DFT results

Calculations on Cd4Mg3ZnTe8 in I-4m2 with DFT (PBEsol) yield a calculated min. direct gap of 1.184 eV. Calculations on PbZrO2Se in P4/mmm with DFT (PBEsol) yield a calculated min. direct gap of 1.076 eV. Calculations on the magnesium mercury zinc selenide Mg<sub>3</sub>Hg<sub>3</sub>Zn<sub>2</sub>Se<sub>8</sub> in Cmm2, orthorhombic (at the lattice parameters of Cd<sub>3</sub>Hg<sub>3</sub>Zn<sub>2</sub>Se<sub>8</sub>) with DFT (r2SCAN) yield a calculated min. direct gap of 0.952 eV. Measurements on GaN (F-43m) find a band gap of 3.28 eV (zincblende, 0 K). Calculations on zinc-blende gallium mononitride in F-43m, cubic with hybrid DFT (HSE06) yield a calculated min. direct gap of 2.837 eV. Calculations on SiWO5 in I4mm (at 9 GPa) with r²SCAN+SOC yield a calculated min. direct gap of 2.215 eV. Experiment gives BaTiO3 (tetragonal, P4mm) a smallest direct gap of 3.05 eV (single crystal, 298 K, from k^2 extrapolation, optical absorption edge). Calculations on rhombohedral BaTiO3 in R3m with GLLB-SC yield a calculated min. direct gap of 4.974 eV. With DFT (PBE), we obtain for BiGaO3 in R-3 (on the lattice of BiInO3) a calculated min. direct gap of 1.522 eV. Measurements on unstrained SiC (cubic, F-43m) find a smallest direct gap of 6.0 eV (300 K). Calculations on 2H-carborundum (-1% strain applied along the [0001] axis) with HSE06@PBE yield a calculated min. direct gap of 4.966 eV.